## monoclinic NbW3Mo6 intermetallic [P2_1/m], (010)-oriented surface, 8.9 Å thin film
HSE06 hybrid DFT results
DOS within ~0.2 eV of EF: 0.587 states/eV per atom

## Ti4In intermetallic, (010) thin film, thickness ≈ 8 Å, indexed as {001} in the underlying tetragonal cell, Al substituted for the outermost In
PBEsol+DMFT results
largest local d moment surviving at long times in the paramagnet: 0.556 μ_B
max. instantaneous d moment: 1.789 μ_B
effective mass enhancement: 1.323

## monoclinic Ga2Al3InPAs5 [Cm]
GFN1-xTB (tight binding) results
mean atomic volume: 23 Å³ per atom

## tetragonal magnesium acetylide (MgC2) [P4_2/mnm], Au substituting for Mg, substitution level 1/16
mBEEF results
cell spin magnetic moment: 1 μ_B
maximum site-projected spin moment: 0.413 μ_B